Task: estimate the PBEsol result for the (100) facet of Sr5SSe4 (space group I4/mmm, tetragonal) (6.5 Å film).
Answer: E_vac − E_VBM 3.70 eV